{"compound": "PtSSe/PtS2 heterobilayer (top/bottom) in AbC/BaC stacking, upper layer Se-Pt-S bottom to top", "system": "stacking sequence read from the bottom up, capital letters denote anions, lattice-matched by strain", "method": "LDA", "remark": "not checked against measurements", "E_tot − E_tot(AbC AcB stacking) [meV per unit cell]": 19.51, "interlayer spacing d (between the facing atomic planes) [Å]": 2.739, "electrostatic potential of the top vacuum region relative to the bottom one [mV]": -589.3, "rigid-layer shear (C) mode frequency [cm-1]": 19.9, "interlayer breathing frequency ωLB in the rigid-layer model [cm-1]": 30.9}
{"compound": "ZrSSe/HfSe2 heterobilayer (top/bottom) in AbC/BaC stacking, upper layer S-Zr-Se bottom to top", "system": "stacking sequence read from the bottom up, capital letters denote anions, lattice-matched by strain", "method": "HSE06-D3(BJ) on r2SCAN+rVV10 geometries", "remark": "not checked against measurements; sensitive to the layer spacing, which this method didn't relax", "E_tot − E_tot(AbC AcB stacking) [meV per unit cell]": -2.58}